CoTcCl6 (P-31m, no. 162), neutral missing chlorine atom, 24-atom cell by DFT-HSE06 -> theoretical HOMO-LUMO gap 1.096 eV, total spin magnetic moment of the cell 9 Bohr magnetons, largest local spin magnetic moment μ_spin 2.679 Bohr magnetons
ZnSe (R-3m) by HSE06+D3 -> theoretical bandgap energy 2.5 eV; vs experimental value: ZnSe (F-43m): band gap 2.7 eV (p-type)
ordered In0.5Ga0.5BN2 (I-42m, no. 121), neutral antisite gallium on the boron sublattice, 72-atom cell, from the pure elements by DFT-HSE06 -> defect formation energy -0.4 eV
PtS2 (platinum disulphide) (P6_3mc, no. 186), sheet, 2 layers by HSE06+D3(BJ) -> absorptance of the freestanding film at 589 nm 0.031 %, absorptance of the freestanding film at 193 nm 11.56 %
Pd6Au2Ag (C2/m) by EAM (force field) -> cell volume per atom 15 A^3/atom
ordered Sn0.125Ge0.125Si0.75 (P3m1, no. 156), gallium substituting for germanium, 1 in 4 by r2SCAN+SOC (remark: doubtful: it includes the strain energy of another functional's geometry) -> substitution energy E_sub 0.2 eV
VB3 (R-3m, no. 166), neutral boron interstitial, 32-atom cell, V-rich by mBEEF (remark: doubtful: it includes the strain energy of another functional's geometry) -> defect formation energy 3.3 eV
NaP (sodium monophosphide), (001) film, about 10 Å thick, with Li for the outermost Na by DFT-HSE06 -> EA 1.9 eV
SrMgZn (P-6m2), (11-20) surface, 12.0 Å film by DFT-PBEsol (remark: doubtful) -> electronic density of states near the Fermi level (within about 0.2 eV) 0.724 states/eV per atom
SrIn5(10-10) surface (P6/mmm, no. 191), 17.9 Å film by HSEsol (remark: doubtful: it includes the strain energy of another functional's geometry) -> surface energy per unit area 0.8 J/m^2
CsCl-type VRu(110) surface, 12.6 Å film by DFT-HSE06 (remark: doubtful: it includes the strain energy of another functional's geometry) -> surface energy per unit area 2.4 J/m^2
TiPd5Cu2 (I4/mmm), (100) surface, 5.9 Å film by DFT-r2SCAN -> electronic density of states near the Fermi level (within about 0.2 eV) 0.542 states/eV per atom
Y5CuTe4 (I4/m, no. 87) by r2SCAN+SOC (remark: doubtful: it includes the strain energy of another functional's geometry) -> formation energy from the elements -1.3 eV atom⁻¹
Hf3Ti3VN7 (R3m) by DFT-r2SCAN -> electronic density of states near the Fermi level (within about 0.4 eV) 0.429 states/eV per atom
MgZn2N2(10-11) surface (P-3m1, no. 164), 12.8 Å film by PBEsol+D3 (remark: doubtful: it includes the strain energy of another functional's geometry) -> surface energy per unit area 1.8 J/m^2
SrB2S4 (Cc, no. 9), bismuth substituting for sulfur (site 2 of 4), 1 in 24 by DFT-r2SCAN -> theoretical largest spacing between adjacent energy levels near the Fermi level 1.217 eV, theoretical HOMO-LUMO gap 1.217 eV